DFT results

Task: estimate the PBEsol result for a two-dimensional (2D) nanosheet of BiSb3Se4Te2.
Answer: E_vac − E_CBM 4.72 eV

Q: What does HSE06 give for an I-on-Te substitution (I_{Te}) in Y4GeBi2Te (P2/m) (1 in every 4 substituted)?
A: The DOS within ~0.4 eV of EF is 0.164 states/eV per atom.

Q: What does PET-OMat-S (machine-learned potential) give for Al5Cu2RuAgNi (Cm)?
A: The formation enthalpy is -0.29 eV/atom.

Q: What does HISS give for an In-on-Pb substitution (In_{Pb}) in a sheet of ZnPbSeTe (1 in every 9 substituted) (remark: doubtful)?
A: The IP is 6.04 eV.

Q: What does SOGGA give for a neutral Rh vacancy in Mg2NbRh4In (P4/mmm) (32-atom cell, from the pure elements) (remark: doubtful: it includes the strain energy of another functional's geometry)?
A: The energy of formation is 2.13 eV.

Q: What does PBEsol give for a Mn-on-Ni substitution (Mn_{Ni}) in gamma-dinickel orthosilicate (1 in every 8 substituted) (remark: doubtful: the moment doesn't fit the electron count, so bands are partly filled on this k-mesh)?
A: The net spin magnetisation per cell is 18.6 Bohr magnetons and the largest single-site spin moment (m_max) is 4.029 Bohr magnetons.

Task: estimate the PET-MAD-S 1.6 (machine-learned potential) result for La6PS5 (C2/m).
Answer: softest optical mode frequency at q = 0 (negative if unstable) 95.88 cm^-1

Q: What does PBEsol give for a neutral C vacancy (next to 4 Mo and 2 W) in WMo3C4 (Pmn21) (32-atom cell)?
A: The DOS within ~0.4 eV of EF is 0.290 states/eV per atom.

Q: What does SG4 give for a neutral Cu-on-Hf antisite in HfCuAl2 (P4/mmm) (32-atom cell)?
A: The DOS within ~0.4 eV of EF is 0.386 states/eV per atom.

Q: What does r2SCAN+D4 give for an As-on-O substitution (As_{O}) (5-fold site) in paraelectric barium aluminum oxide (3.12% As-doped)?
A: The net spin magnetisation per cell is 1 Bohr magnetons and the largest single-site spin moment (m_max) is 0.438 Bohr magnetons.

Task: estimate the HISS result for the MnWTa2 (110) surface (Fm-3m) (thickness t = 8.8 Å).
Answer: net magnetization 0.34 Bohr magnetons per atom

Q: What does HSE06 give for La2Au4ZnGa3 (P-4m2)?
A: The DOS within ~0.4 eV of EF is 0.476 states/eV per atom.